DFT results

CuAl11 [C2/m], (100) surface, 7.2 Å film by EAM (force field) → γ_surf 0.9 J/m^2
monoclinic potassium aluminum sulfide KAlS2 [C2], V_K^0 defect, supercell of 32 atoms by DFT-r2SCAN → average displacement of first-nearest-neighbor atoms away from the defect site -0.056 angstrom, largest host-atom relaxation distance 0.249 angstrom
hexagonal La2AsSb [P63/mmc], (11-20) facet, film thickness 8.8 Å by HISS → calculated lowest direct bandgap 0.753 eV
ZrTiPd2Cu2Al2 [P-4m2], neutral Ti-on-Zr antisite, 32-atom cell, from the pure elements by DFT-PBEsol → ΔEf 0.3 eV
triclinic indium aluminum selenide InAlSe2 [P-1], (0 1 0) facet, film thickness 15.1 Å by HISS → calculated lowest direct bandgap 2.008 eV
monoclinic Co4PdPt2Mn2 intermetallic [C2/m] by DFT-HSE06 → calculated energy gap 0.0 eV
orthorhombic NbCr5RuPd intermetallic [Pmm2] by DFT-PBEsol → formation energy from the elements 0.1 eV atom⁻¹
rhombohedral zinc molybdenum fluoride ZnMoF6 [R-3] by DFT-r2SCAN → net magnetization 0.2 μB/atom
tetragonal GeS2 [P42/nmc], Sc_Ge defect, sublattice concentration 1/8 by r2SCAN+D3(BJ) (remark: doubtful: the moment doesn't fit the electron count, so bands are partly filled on this k-mesh) → calculated widest band gap in the vicinity of the Fermi level 1.478 eV, calculated E_gap (HOMO-LUMO) 0.000 eV; vs observed: undoped GeS2 (amorphous): optical gap 3.15 eV
orthorhombic thallium lead bromide TlPbBr3 [Cmcm] by DFT-PBEsol → formation energy from the elements -1.0 eV atom⁻¹
orthorhombic manganese chromium tungsten oxide MnCr2WO8 [Cmmm], (1 0 0) facet, film thickness 9.5 Å by DFT-r2SCAN (remark: not the ground state) → D(E) averaged from about 0.2 eV below to about 0.2 eV above EF 0.256 states/eV per atom, spin polarization P close to the Fermi level 100 %, maximum site-projected spin moment 3.847 μ_B
trigonal hafnium vanadium sulfide HfVS4 [P-3m1], Hf_V^0 defect, 36-atom host supercell, chemical potentials taken from the elemental phases by r2SCAN+D3(BJ) (remark: doubtful: it includes the strain energy of another functional's geometry) → ΔEf -2.7 eV
monoclinic GaInSSe [Cm], atomically thin sheet, number of layers: 3 by rev-vdW-DF2 → calculated lowest direct bandgap 1.644 eV
chalcopyrite GaCuTe2, Pt_Ga defect, sublattice concentration 1/8 by DFT-PBEsol (remark: doubtful) → substitutional energy 1.0 eV
tetragonal Mg5PdAg4 intermetallic [P4/mmm], (1 0 1) facet, film thickness 12.7 Å by DFT-r2SCAN → D(E) averaged from about 0.2 eV below to about 0.2 eV above EF 0.319 states/eV per atom
triclinic Ga2MgS2Te2 [P1] by MACE-MPA-0 (machine-learned potential) → formation energy from the elements -0.7 eV atom⁻¹